Ge1 O2 Sc2 [I4/mmm, tetragonal] by r2SCAN -> ΔH_f -2.58 eV/atom
Cr2 Fe1 O6 Sn1 [R3, rhombohedral] by BEEF-vdW (remark: doubtful: it includes the strain energy of another functional's geometry) -> ΔH_f -1.65 eV/atom
Lu1 Sc1 Si2 [Amm2, orthorhombic] by HSE06 -> ΔH_f -0.87 eV/atom
Cr2GaN [R3m] by r2SCAN -> ΔH_f -0.35 eV/atom
As1 Au3 S1 Se3 [Cm, monoclinic] by r2SCAN (remark: doubtful: it includes the strain energy of another functional's geometry) -> ΔH_f 0.10 eV/atom
F5 Ga2 Pd1 [P4/mmm, tetragonal] by vdW-DF-cx (remark: doubtful: it includes the strain energy of another functional's geometry) -> ΔH_f -1.49 eV/atom
MoSi2C3 [Cmc21] by r2SCAN -> ΔH_f 0.11 eV/atom
Al1 Mg2 Na1 Te4 [I-42m, tetragonal] by vdW-DF3-opt2 -> ΔH_f -0.76 eV/atom
Co1 Rh1 Zr4 [I422, tetragonal] by N12 -> ΔH_f -0.43 eV/atom
LaZnGeI [R-3m] by rev-vdW-DF2 -> ΔH_f -1.00 eV/atom
HgCd2S2Te [P3m1] by r2SCAN -> ΔH_f -0.51 eV/atom
Ag4 Au3 Cu2 Sb3 [P3m1, trigonal] by PET-MAD-S 1.6 (machine-learned potential) -> ΔH_f 0.21 eV/atom
Ca3 Mg1 Zn3 [Imm2, orthorhombic] by HSE06 -> ΔH_f -0.15 eV/atom
PbNiO3 [Pm-3m] by r2SCAN -> ΔH_f -0.87 eV/atom
Hg1 Se2 Sn4 Te3 [R3m, rhombohedral] by MS1 (remark: doubtful: it includes the strain energy of another functional's geometry) -> ΔH_f -0.23 eV/atom
N2 P1 U2 [I4/mmm, tetragonal] by BEEF-vdW -> ΔH_f -1.29 eV/atom